DFT results

Compound, Case, Functional, Remark, Shortest pseudocubic lattice parameter [Å], Intermediate pseudocubic lattice parameter [Å], Longest edge of the pseudocubic cell [Å]
"Sc:HfO2 in the antipolar Pbca phase, 6.25 cation% Sc, with compensating V_O on 1.56% of O sites", "coherent with the (001) plane of the polar phase at 0% biaxial strain, in its own most stable orientation, one SQS supercell (Hf30Sc2O63)", r²SCAN, not checked against measurements, 5.030, 5.062, 5.240